Relaxed structures from a DFT study of an In vacancy near the interface of Al2O3 on In-terminated InP(001)

They can include metastable forms and reference structures, such as a clean host or a free molecule. Learned potentials proposed many of the starting structures, and made any amorphous part.

A periodic cell (Al116H4In111O196P96, charge -1), relaxed in HSE06:
523
Lattice="11.8136 11.8136 0 -11.8136 11.8136 0 0.3338 0.4991 31.6408" pbc="T T T"
In -5.382 5.715 0.019
In -5.378 17.532 0.022
O -3.931 10.814 0.109
O 7.899 10.817 0.105
In -11.288 11.942 0.084
In 0.524 11.943 0.091
In -2.826 3.063 0.165
In 2.756 3.326 0.249
In -0.316 6.311 0.18
In -2.825 14.883 0.164
In 2.756 15.144 0.247
In -0.321 18.137 0.179
In -5.727 11.837 0.447
In 6.101 11.827 0.457
In -2.885 9.221 0.919
In 8.94 9.226 0.923
In -8.866 9.093 0.987
In 2.961 9.091 0.997
P 4.535 4.742 1.586
P 4.53 16.56 1.589
P -1.504 4.639 1.716
P -4.38 13.581 1.718
P 7.447 13.572 1.734
P -1.511 16.47 1.714
P 1.563 1.705 1.833
P -4.483 7.474 1.791
P 7.342 7.478 1.797
P 1.56 13.53 1.835
P 1.387 7.411 1.856
P -1.165 10.764 1.88
P 10.661 10.764 1.886
P 1.375 19.237 1.859
P -7.251 10.625 2.054
P 4.585 10.614 2.073
In 0.035 3.184 3.217
In -2.832 12.114 3.234
In 0.027 15.019 3.209
In -5.893 15.076 3.173
In 5.92 15.074 3.168
In 3.077 17.9 3.248
In -2.947 6.08 3.273
In 3.082 6.065 3.252
In 0.067 9.102 3.33
In 9.009 12.112 3.255
In -2.941 17.907 3.292
In -5.819 8.986 3.391
In 6.016 8.971 3.417
In -8.816 12.14 3.405
In 3.005 12.146 3.393
In 0.075 20.929 3.354
P 1.581 4.595 4.726
P -1.426 7.566 4.723
P -4.3 10.567 4.713
P 7.545 10.56 4.737
P 1.559 16.449 4.716
P -1.384 1.75 4.806
P -4.409 4.625 4.758
P -7.372 7.59 4.814
P 4.457 7.557 4.826
P -10.226 10.56 4.831
P 1.583 10.559 4.79
P -7.253 13.583 4.769
P -1.428 13.594 4.766
P 4.552 13.596 4.773
P -4.409 16.446 4.768
P -1.423 19.401 4.754
In -2.901 3.19 6.246
In 0.097 6.11 6.182
In -2.866 9.068 6.215
In -5.799 12.037 6.221
In 6.019 12.038 6.196
In 0.059 12.063 6.194
In 0.104 17.956 6.219
In 0.109 0.244 6.289
In 3.04 3.159 6.278
In -5.849 6.116 6.251
In 5.97 6.088 6.292
In -8.763 9.118 6.33
In 3.027 9.098 6.28
In 8.993 9.1 6.274
In -2.915 15.009 6.268
In 3.019 15.019 6.255
P -1.382 4.65 7.686
P -4.361 7.607 7.683
P 1.541 7.597 7.695
P 7.452 7.635 7.706
P -1.382 10.556 7.652
P 4.52 10.593 7.702
P -4.338 13.487 7.739
P 1.528 13.53 7.698
P 7.469 13.496 7.719
P -1.403 16.498 7.699
P 4.482 16.488 7.745
P 1.556 19.433 7.748
P 4.514 4.595 7.792
P 10.49 10.549 7.786
P -7.25 10.583 7.757
P -10.176 13.474 7.813
In -2.866 6.141 9.145
In 0.082 3.17 9.178
In 3.027 6.143 9.172
In -5.726 9.127 9.244
In 0.044 9.075 9.156
In 5.979 9.111 9.188
In -2.903 11.912 9.194
In 3.002 12.049 9.171
In 8.964 12.035 9.198
In 0.043 14.998 9.188
In 5.974 14.985 9.172
In -2.852 17.999 9.172
In 3.041 17.992 9.245
In -5.784 14.93 9.273
In 0.193 20.924 9.321
In -8.677 11.998 9.355
P -4.336 4.647 10.616
P 1.492 4.734 10.632
P -1.427 7.615 10.645
P 4.49 7.625 10.648
P 1.483 10.591 10.631
P -1.451 13.499 10.629
P 4.478 13.527 10.644
P -4.369 16.55 10.642
P -1.36 1.681 10.675
P -7.269 7.643 10.696
P 7.467 10.568 10.664
P -4.454 10.694 10.723
P 1.516 16.494 10.653
P -1.382 19.438 10.691
P -10.08 10.509 10.893
P -7.248 13.534 10.94
In -2.992 9.119 12.006
In -2.854 3.197 12.094
In 2.938 3.307 12.124
In -5.799 6.117 12.115
In 2.945 9.082 12.061
In 8.942 9.096 12.147
In 5.991 12.078 12.101
In -2.979 14.966 12.05
In 2.989 15.013 12.103
In 0.126 0.225 12.191
In 0.021 6.169 12.157
In 5.976 6.187 12.162
In -0.003 12.043 12.155
In 0.048 17.926 12.182
In -8.479 9.083 12.489
P -6.358 12.327 12.618
P 4.457 10.552 13.466
P -4.682 13.588 13.471
P 1.496 1.851 13.611
P -1.442 4.674 13.634
P 4.444 4.742 13.611
P -4.375 7.629 13.598
P 1.468 7.692 13.627
P -1.56 10.567 13.571
P 10.394 10.563 13.632
P 1.478 13.582 13.58
P 7.468 13.574 13.564
P -1.49 16.406 13.609
P 4.482 16.457 13.579
P 1.532 19.416 13.65
P 7.502 7.612 13.654
In -6.224 9.151 14.61
In -8.395 12.283 14.572
In -3.155 12.045 14.941
In 3.016 12.06 14.898
In 5.976 9.187 14.963
In -2.923 6.126 15.132
In 2.947 6.185 15.058
In -0.13 9.09 15.088
In 8.929 12.106 15.051
In -0.047 14.961 15.144
In 5.939 14.985 15.059
In -5.9 15.122 15.123
In 2.959 17.868 15.072
In 0.061 20.907 15.135
In -0.005 3.228 15.184
In -2.825 17.928 15.164
P -10.178 10.865 16.18
P -4.837 10.691 16.287
P 4.585 7.618 16.442
P 1.369 10.758 16.351
P 4.63 13.275 16.44
P 4.566 19.359 16.4
P 7.273 10.781 16.454
P -7.157 13.393 16.488
P -1.566 13.394 16.533
P 1.508 4.754 16.599
P 10.417 13.445 16.644
P 1.497 16.444 16.587
P 7.426 16.384 16.619
P -1.406 7.518 16.708
P -4.357 16.453 16.651
P -1.282 19.31 16.718
In -3.196 9.14 17.394
In 2.919 9.13 17.424
In 2.959 20.949 17.387
In 8.802 9.116 17.511
In 3.006 14.705 17.647
In -8.817 14.805 17.648
In -5.542 6.415 17.925
In 6.289 6.456 17.966
In -11.402 12.217 18.095
In 0.22 12.279 18.091
In -3.018 14.754 18.123
In 8.833 14.777 18.136
O 1.481 19.776 18.324
O 1.456 7.957 18.356
In -5.813 12.147 18.419
In 6.03 12.154 18.446
In 0.488 17.973 18.442
In 0.386 6.202 18.458
O -4.581 8.088 18.577
O 7.284 8.116 18.587
O 1.485 2.045 18.765
O 1.435 13.822 18.759
O -4.097 13.188 19.127
O 7.747 13.211 19.134
O 4.378 15.106 19.148
O -7.426 15.131 19.159
H -2.233 4.026 19.276
O -9.151 10.14 19.274
O 2.68 10.123 19.299
O -3.242 10.219 19.259
O 8.617 10.222 19.334
H -2.208 15.756 19.27
O 3.348 5.986 19.674
Al 1.301 9.004 19.742
O -7.522 12.482 19.749
O 4.299 12.477 19.748
O 3.299 17.767 19.67
Al 1.313 20.805 19.722
O -6.204 10.245 19.796
O 5.629 10.25 19.813
O 0.647 4.593 19.893
Al -4.71 9.272 19.891
Al 7.13 9.292 19.909
O 0.638 16.385 19.899
O 6 17.615 19.937
Al 4.557 4.815 20.006
O -0.395 9.351 20.015
O -0.377 11.791 20.006
O 11.509 11.791 20.016
Al 4.529 16.61 19.989
O -5.781 17.631 19.962
O -0.386 21.155 20
Al 1.079 2.92 20.226
Al 1.067 14.709 20.227
Al -1.779 10.621 20.258
Al 10.089 10.64 20.292
Al -7.865 10.833 20.303
Al 3.962 10.829 20.316
O -0.16 6.926 20.6
O -0.114 18.743 20.609
Al -7.482 14.034 20.733
Al 4.339 14.025 20.736
Al -3.911 13.217 20.94
Al 7.933 13.223 20.941
O -0.434 2.453 21.017
O -0.449 14.25 21.018
Al 3.037 6.79 21.147
O 2.217 8.308 21.098
O -5.611 13.989 21.119
O 6.214 13.979 21.115
Al 3.021 18.589 21.143
O 2.242 20.127 21.081
O 2.549 2.926 21.222
O 2.541 14.716 21.218
O -2.351 12.232 21.306
O 9.504 12.244 21.305
Al 0.383 5.485 21.379
O -4.719 8.204 21.361
O 7.123 8.22 21.373
Al 0.38 17.286 21.381
Al -5.675 6.683 21.507
Al 6.156 6.704 21.531
Al -0.897 8.329 21.48
O -2.331 9.499 21.528
Al -0.869 20.138 21.485
O -7.109 15.819 21.591
O 4.694 15.801 21.577
O -2.274 21.337 21.577
Al -0.493 12.557 21.73
Al 11.355 12.575 21.733
O -3.328 14.851 21.69
O 8.499 14.854 21.691
O -8.673 10.637 21.968
O 3.135 10.632 21.976
Al -1.591 3.238 22.142
O 2.048 5.633 22.125
O 4.494 6.894 22.138
O -4.564 11.956 22.141
O 7.281 11.956 22.132
Al -1.605 15.043 22.139
Al -5.166 15.475 22.12
Al 6.655 15.467 22.112
O 2.042 17.433 22.131
O 4.482 18.683 22.124
O -7.586 12.974 22.337
O 4.239 12.96 22.333
O -0.945 4.88 22.394
O -0.954 16.683 22.389
O -10.615 12.708 22.536
O 1.179 12.689 22.529
O -4.942 17.241 22.548
O 6.867 17.234 22.532
Al 3.012 4.064 22.586
O -1.995 7.381 22.63
Al 2.108 9.239 22.62
Al 3.006 15.862 22.581
O -1.981 19.187 22.623
Al 2.128 21.053 22.608
Al -3.401 8.544 22.651
O 0.287 9.03 22.675
Al -3.372 20.368 22.662
O 0.312 20.845 22.674
Al -5.914 12.88 22.809
Al 5.917 12.869 22.799
Al -2.914 11.512 22.989
Al 8.931 11.509 22.988
Al -9.004 12.12 22.989
Al 2.805 12.123 22.977
O -1.017 11.434 23.154
O 10.825 11.447 23.163
O -0.887 2.325 23.481
O -0.904 14.128 23.48
Al -1.624 6.013 23.646
O -5.364 14.476 23.568
O 6.458 14.469 23.56
Al -1.622 17.82 23.642
O 1.568 3.709 23.766
O 2.841 8.087 23.778
O -3.309 9.961 23.822
O 8.515 9.97 23.836
O 1.557 15.509 23.759
O 2.849 19.896 23.768
Al 0.964 2.028 23.942
O 4.095 4.739 23.872
Al 0.948 13.829 23.934
O 4.092 16.537 23.864
Al 3.778 6.552 23.973
O -4.253 7.693 24.013
O 7.573 7.699 24.014
Al -0.096 10.207 23.96
Al 3.773 18.352 23.961
Al -0.076 22.022 23.959
Al -4.649 6.004 24.233
O 1.731 10.307 24.222
O -3.039 12.899 24.159
O 8.792 12.904 24.15
Al -4.643 17.825 24.244
O 1.754 22.126 24.217
O -2.944 5.188 24.446
O -9.073 13.015 24.541
O 2.734 13.013 24.531
O -2.941 17.004 24.453
O -0.152 6.344 24.599
O -5.721 12.24 24.588
O 6.111 12.233 24.578
O -0.151 18.15 24.595
Al -4.54 13.538 24.789
Al 7.288 13.534 24.778
O 5.267 18.645 24.848
Al 1.131 5.091 24.864
O 5.272 6.845 24.858
Al 1.129 16.894 24.858
Al -1.594 13.462 25.12
Al 10.231 13.467 25.116
Al 2.352 8.955 25.241
Al 2.362 20.765 25.231
Al -3.673 8.952 25.27
Al 8.141 8.957 25.276
O 0.202 1.417 25.414
O 2.563 5.945 25.384
O -0.862 9.566 25.408
O 0.193 13.217 25.408
Al -6.833 16.356 25.387
Al 4.977 16.351 25.381
O -5.094 16.571 25.415
O 6.717 16.563 25.406
O 2.562 17.747 25.374
O -0.85 21.379 25.403
O -5.487 9.568 25.583
O 6.328 9.57 25.588
O -2.409 7.586 25.752
O -2.404 19.404 25.755
Al -3.364 4.131 25.905
Al -0.496 7.758 25.872
Al -3.362 15.946 25.91
Al -0.491 19.57 25.867
O -1.661 3.329 26.003
Al -6.437 8.158 26.039
Al 3.641 13.197 26.049
O -1.662 15.138 26.004
Al 5.373 8.168 26.051
Al -5.769 11.244 26.064
Al 6.047 11.249 26.061
Al -8.166 13.198 26.057
O -7.255 14.771 26.133
O 4.553 14.767 26.128
O -4.037 14.306 26.23
O 7.779 14.302 26.223
O 3.694 20.551 26.346
O 1.2 8.31 26.38
O 3.687 8.745 26.353
O 0.994 16.089 26.448
O 1.208 20.12 26.368
O 0.995 4.282 26.452
O -2.128 12.285 26.508
O 9.69 12.286 26.502
O 4.537 11.821 26.74
O -7.277 11.818 26.75
O -3.255 9.725 26.879
O 8.562 9.729 26.881
Al -1.58 10.521 26.883
Al 10.239 10.523 26.877
Al 0.716 0.976 26.996
O 4.459 5.32 27.007
Al 0.711 12.785 26.993
O 4.457 17.129 27.003
Al 2.578 5.086 27.138
Al 2.576 16.894 27.132
O -0.759 6.539 27.207
Al -2.524 6.647 27.237
O -5.289 7.453 27.242
O 6.525 7.459 27.25
O 0.21 11.174 27.248
O -0.753 18.352 27.205
Al -2.517 18.463 27.238
O 0.215 22.99 27.243
Al -0.436 3.593 27.253
O -9.457 13.244 27.308
O 2.352 13.239 27.302
Al -0.437 15.405 27.253
O -3.221 5.059 27.442
O -4.911 12.088 27.419
O 6.902 12.089 27.42
O -3.215 16.875 27.446
Al -3.428 13.113 27.602
Al 8.388 13.112 27.596
Al 2.566 8.086 27.743
Al 2.569 19.896 27.734
Al -7.043 15.458 27.892
Al 4.769 15.453 27.888
O -0.299 1.996 28.052
O 1.896 6.427 28.107
O -0.301 13.808 28.051
O 1.897 18.237 28.1
Al -4.174 8.87 28.242
Al 7.64 8.872 28.242
Al 5.52 6.328 28.265
Al 5.518 18.137 28.259
O 3.032 3.79 28.361
O -1.024 9.428 28.421
O 3.03 15.599 28.356
O -1.021 21.244 28.416
O 4.127 7.549 28.534
Al -6.452 12.177 28.542
Al 5.363 12.174 28.544
O 4.126 19.359 28.53
Al 0.244 6.137 28.563
O -5.739 9.679 28.63
O 6.073 9.685 28.63
O -6.96 13.893 28.634
O 4.851 13.889 28.633
O -5.697 16.446 28.645
O 6.114 16.441 28.64
Al 0.247 17.951 28.563
O -2.998 7.482 28.658
O 8.506 14.505 28.746
O -2.995 19.298 28.657
O -0.156 4.432 28.829
Al 0.385 10.368 28.777
O -3.309 14.506 28.751
O -0.154 16.246 28.828
O 1.98 21.34 28.843
Al 0.389 22.183 28.772
O 1.976 9.527 28.855
Al -8.778 13.735 28.936
Al 3.032 13.731 28.931
Al -3.971 16.082 28.919
Al 7.84 16.078 28.917
O -2.619 12.153 29.061
O 9.195 12.153 29.055
O -8.146 11.945 29.335
O 3.666 11.941 29.33
Al -1.153 13.035 29.432
Al 10.659 13.036 29.429
Al -6.661 8.547 29.56
Al 5.154 8.553 29.563
Al -1.823 8.405 29.675
O -3.349 9.556 29.742
O 8.464 9.558 29.739
Al -1.822 20.225 29.671
O -0.356 7.108 29.823
O -0.354 18.925 29.82
O -5.735 7.078 29.941
O 6.079 7.084 29.946
O -0.027 11.707 29.916
O -0.029 23.522 29.911
Al -8.805 10.499 29.96
Al 3.007 10.501 29.97
Al -3.788 11.215 29.993
Al 8.028 11.217 29.99
O -5.386 12.035 30.033
O 6.428 12.034 30.04
O 1.718 2.146 30.146
O 1.718 13.958 30.145
Al 0.559 3.494 30.185
Al 0.561 15.308 30.185
O -3.726 4.824 30.635
O -3.722 16.646 30.634
O -0.924 2.497 30.727
O -7.663 9.365 30.704
O 4.154 9.369 30.709
O -0.923 14.313 30.728
H 4.259 14.884 30.849
H -7.557 14.874 30.85
O 1.277 4.731 31.213
O 1.276 16.546 31.211
O -1.456 8.446 31.428
O -9.7 10.834 31.427
O 2.126 10.842 31.445
O -1.454 20.269 31.422
